Calculated properties

Formula	Symmetry	Functional	Result
tetragonal FeY4Zn3	P4/mmm, tetragonal	PBEsol+SOC	density of states within about 0.2 eV of the Fermi energy 1.133 states/eV per atom; largest local spin magnetic moment μ_spin 1.561 Bohr magnetons; largest magnitude of the atomic orbital moment μ_L 0.063 Bohr magnetons
rhombohedral BaIrLa2	R-3m, rhombohedral	GGA-PBEsol	density of states within about 0.2 eV of the Fermi energy 0.914 states/eV per atom